formula & space group & system & method & calculated bandgap [eV] & experiment \\
\hline
monoclinic Sc$_3$Na$_2$RbS$_6$ & Cm, monoclinic & - & PBEsol & 1.68 & - \\
tetragonal CaSr$_2$SbBr$_2$Cl & P4/mmm, tetragonal & - & r2SCAN+SOC & 1.66 & - \\
trigonal AlGa$_2$P$_3$ & P3m1, trigonal & - & DSH & 2.39 & - \\
trigonal Ga$_2$VNb$_3$C$_2$ & P3m1, trigonal & - & MS-B86bl & 0.00 & - \\
β-MoSi2 & P6222 & - & GW (G₀W₀@HSE06) & 0.27 & - \\
cubic PtRh$_7$ & Fm$\bar{3}$m, cubic & - & HSEsol & 0.00 & - \\
orthorhombic Al$_3$InN$_4$ & Amm2, orthorhombic & - & GLLB-SC & 3.41 & - \\
orthorhombic Au$_3$Nb$_2$ & Fmmm, orthorhombic & - & LDA (VWN) & 0.00 & - \\
HfZrIn & P4/nmm & - & rMS-RPBEl & 0.00 & - \\
tetragonal CdAgNaGeSe$_4$ & I$\bar{4}$, tetragonal & -0.5% [100] uniaxial strain & GW (G₀W₀@HSE06) & 2.23 & - \\
L12 Fe3Al & Pm-3m & - & PBEsol & 0.00 & Fe3Al (Fm-3m): band gap = 0 eV (metallic, no gap) \\
orthorhombic PtZnTi$_4$ & Cmmm, orthorhombic & - & vdW-DF-cx & 0.00 & - \\